First-principles data

[revTPSS] Ca-Ag-In compound Ca3Ag2In in P4/mmm (remark: doubtful): density of states within about 0.2 eV of the Fermi level = 0.669 states/eV per atom
[HISS] niobium molybdenum sulfide NbMoS4 in R3m: density of states within about 0.2 eV of the Fermi level = 0.354 states/eV per atom
[PBEsol] barium tungsten phosphide BaWP3 in C2/m: density of states within about 0.2 eV of the Fermi level = 0.359 states/eV per atom
[OFR2] Rh-Pt compound Rh2Pt7 in Fmmm: density of states within about 0.2 eV of the Fermi level = 1.885 states/eV per atom
[MS2] Nb-Ga-Sn compound Nb6GaSn in Pm-3: density of states within about 0.2 eV of the Fermi level = 1.497 states/eV per atom
[HSE06] Mg-Hf-Sc compound Mg2Hf2Sc in I4/mmm: density of states within about 0.2 eV of the Fermi level = 0.660 states/eV per atom
[HSE06] AgIn4 in R-3m: density of states within about 0.2 eV of the Fermi level = 0.374 states/eV per atom
[PBEsol] Sr-La-Ag-Au compound SrLa2Ag3Au3 in P-62m, lattice parameters set to SrLa2Cu3Ag3 values: density of states within about 0.2 eV of the Fermi level = 0.583 states/eV per atom
[LDA] IrSi in Pm-3m: density of states within about 0.2 eV of the Fermi level = 1.142 states/eV per atom, mean Fermi velocity = 3.250 10⁵ m/s
[r²SCAN] Sc-Zr-Co compound Sc3Zr2Co2 in C2/m: density of states within about 0.2 eV of the Fermi level = 0.979 states/eV per atom
[PBEsol] platinum copper phosphide Pt5CuP in P4/mmm: density of states within about 0.2 eV of the Fermi level = 0.779 states/eV per atom
[OFR2] LaRhPdSbAs in P4/nmm, -3% equibiaxial strain in (001) (remark: doubtful): density of states within about 0.2 eV of the Fermi level = 0.427 states/eV per atom
[r2SCAN+rVV10] NbPtS2Te2 in P2/m (remark: doubtful: it relaxed to a cell whose proportions differ from the given one's by over 8%): density of states within about 0.2 eV of the Fermi level = 0.673 states/eV per atom
[LAK] strontium copper germanide SrCu4Ge3 in P4/mmm: density of states within about 0.2 eV of the Fermi level = 0.384 states/eV per atom
[OFR2] TaCoNi2 in P4/mmm: density of states within about 0.2 eV of the Fermi level = 0.210 states/eV per atom, mean Fermi velocity = 3.217 10⁵ m/s
[PBEsol] yttrium titanium germanide YTi2Ge4 in Immm: density of states within about 0.2 eV of the Fermi level = 0.585 states/eV per atom